Crystal & Space group & System & Theory & Remark & Result \\
\hline
bare Cu(111) & - & (cyclopentadienyl)tris(dimethylamido)hafnium adsorbed on a full inhibitor layer of diethyl sulfide (bound by Et2S → C4H9S* + ½ H2; 2.7 per nm²), less one molecule per cell,, 1.48 nm² cell, gas at 10 Pa & transition-state theory on rev-vdW-DF2//r2SCAN+rVV10 & not checked against measurements; with estimated vibrations & log₁₀ of the equilibrium fractional surface coverage of the undissociated molecule at 250 °C, reactions excluded -8.4 \\
amorphous SiO2 with 4.1×10¹⁴ OH/cm² & - & reaction O-H* + Ta(NMe2)5 → O-Ta(NMe2)4* + HNMe2 (Ta(NMe2)5 = pentakis(dimethylamido)tantalum) at a full inhibitor layer of acetic acid (bound by AcOH + OH* → C2H3O2* + H2O; 3.4 per nm²), surface cell area 1.45 nm² & r2SCAN+rVV10 & one patch of a glass that a learned potential made; the slab has a lower form & Bader charge on the reacting O atom in the transition state -1.58 e; Bader charge on the reacting H atom in the transition state 0.40 e; Bader charge on the reacting Ta atom in the transition state 2.71 e; Bader charge on the reacting N atom in the transition state -1.08 e \\
free-standing (101) slab of tetragonal (P42/nmc) HfO2 with 3 cation layers & - & indexed with a = 3.6 Å, b = 3.6 Å, c = 5.2 Å, coverage of 4 H2O per 45 Å² on each surface & r2SCAN+rVV10 & not checked against measurements; it may have no barrier to the lower form; only metastable & average bond length of 3-fold coordinated surface O 2.07 Å; average Bader charge of surface O_3c -1.28 e; average bond length of 4-fold coordinated surface O 2.23 Å; average Bader charge of surface O_4c -1.33 e; mean metal–ligand bond length of surface OH species attached to 1 metal centre 2.10 Å; average net charge from Bader analysis of surface OH coordinated to 1 metal center -0.70 e \\
one palladium atom incorporated on the molybdenum sublattice of tetragonal MoSi2 at 5.0 Å below the silicon-terminated (112) face & - & - & BEEF-vdW on rescaled rev-vdW-DF2 geometries & the same calculation in rev-vdW-DF2 missed its lab check on pure metals & substitution energy of Pd for Mo relative to bulk Pd and bulk Mo 1.83 eV \\
free-standing cubic (P-43m) ZrO2(111) slab with 5 cation layers & - & no adsorbates, symmetry imposed & one-shot HSE06 on r2SCAN+rVV10 orbitals and geometries & not checked against measurements; keeps its phase only while its symmetry is held & surface formation energy (mean of both faces) 1.09 J/m^2; energy with respect to the bulk monoclinic (P21/c) phase 432.5 meV per cation \\
AlRe2 & No. 139 & vacancy-mediated Re self-diffusion jump, jump distance 3.24 Å, fractional displacement (0, 0, 0.34) & RPBE & not checked against measurements & saddle-point energy relative to the initial state 5.85 eV \\
gas-phase dissociative ionization e⁻ + MeOCH2CH2OMe → CH3OCH2CH2OCH2 + H⁺ + 2 e⁻ & - & parent molecule: 1,2-dimethoxyethane & B2GP-PLYP-D3(BJ)//ωB97X-D3(BJ) & this method's mean absolute error is over its lab check's limit & 0 K thermochemical limit for the reaction 17.58 eV \\
the gas-phase reaction Li(Me-amd) + H2O → Li(OH) + HMe-amd & - & Me-amd: N,N'-dimethylacetamidinato & PBE0-D3(BJ) & not checked against measurements & ΔH_rxn at 298 K 40.3 kJ/mol; reaction entropy at a temperature of 298 K and a pressure of 1 bar 9 J/(mol K) \\
clean Ge(111)-(2×2) adatom reconstruction & - & reaction BH3(g) → BH2* + H* (dissociative adsorption; BH2 goes to the Ge rest atom and H to the Ge adatom) at an adatom and the nearest rest atom (bare Ge and bare Ge), 1.66 nm² supercell & rev-vdW-DF2//r2SCAN+rVV10 & not checked against measurements; other bonds change too & reaction energy relative to the separated reactants -0.34 eV \\
gas-phase dissociation SeH(tBu) → SeH + tBu & - & - & PBE0-D3(BJ)//ωB97X-D3(BJ) & not checked against measurements & dissociation energy at 0 K 2.42 eV \\
SiO2-covered Si(001) (model #2) & - & regular Si-Si bond with added H and Cl (charge 0; 1.0 Å into the Si from the interface; nearest its centre are Si at 1.2 Å, O at 1.4 Å and O at 1.5 Å) in a stack & PBEsol on HSE06 geometries & atoms' shifts narrowly missed their lab check; one small model of the interface & change in initial-state Si 2p binding energy caused by the defect at one atom 4.5 Å from its centre -0.11 eV; change in initial-state O 1s binding energy caused by the defect at one atom 4.5 Å from its centre 0.00 eV; change in initial-state O 1s binding energy caused by the defect at one atom 4.7 Å from its centre 0.02 eV; change in initial-state Si 2p binding energy caused by the defect at one atom 4.7 Å from its centre 0.00 eV; initial-state Si 2p core-level shift (CLS) in binding energy due to the defect for a single atom at 5.2 Å from its centre (lower in value of 2 inequivalent sites there) -0.09 eV; defect-induced chemical shift of the silicon 2p binding energy (initial state, one atom, higher-valued of 2 environments at 5.2 Å from the defect centre) 0.09 eV \\
SiFI adsorbed on the (131) surface of C54-phase TiSi2 with mixed Si/Ti termination (lattice parameters a < b < c) & - & - & rev-vdW-DF2 & this method missed its lab check; some starts fell apart, so it may be short-lived & formation energy relative to HF(g), SiH4(g), HI(g) and H2(g) -3.78 eV \\
solid Er(iPr-guan)3 & - & molecular crystal, space group P-1, 2 formula units per primitive cell & rev-vdW-DF2 & this method missed its lab check on differences between like compounds; this functional's sublimation energies depend on the pseudopotentials & E_sub (no ZPE or thermal corrections) 150.8 kJ/mol; heat of sublimation at 298 K (approximated as static energy − 2RT) 145.9 kJ/mol; ΔE (crystal → unrelaxed gas-phase molecules) 160.5 kJ/mol; molecular relaxation energy (gas-phase minimum minus isolated molecule at its crystal geometry) -9.6 kJ/mol \\
layered hexagonal Al0.75Sc0.25N doped with 12.5 cat% Gd, held flat & - & σ = 0, single SQS configuration, Al30Sc12Gd6N48 & GGA-PBEsol & not checked against measurements & energy above the wurtzite phase 95.3 meV per formula unit \\
C dangling bond (backed by three Si, a C adatom over a second-layer C) with added H near the interface of SiO2 on the polar faces of 4H-SiC & - & depth 0.4 Å in a-SiO2 from interface 1, on Si-face 4H-SiC (0001) & r²SCAN & one site in one model; a lower structure may be missing; the same calculation in HSE06 missed its lab check & binding energy (positive if bound) relative to interstitial H 7.0 Å into the 4H-SiC (Fermi level at the VBM of 4H-SiC) 1.23 eV; binding energy (positive if bound) relative to interstitial H 7.0 Å into the 4H-SiC (Fermi level at mid-gap of 4H-SiC) 3.83 eV; binding energy (positive if bound) relative to interstitial H 7.0 Å into the 4H-SiC (Fermi level at the CBM of 4H-SiC) 3.42 eV \\
amorphous In-Ga-Zn oxide (In:Ga:Zn = 3:1:1) & - & O atom (bonded to 3 In and 1 Ga at 1.85 to 2.43 Å), defect-free, quenched sample 1 & r²SCAN & such values missed their lab check; a learned potential made the glass & ¹⁷O QCC (C_Q) 3.00 MHz; quadrupolar asymmetry 0.64 \\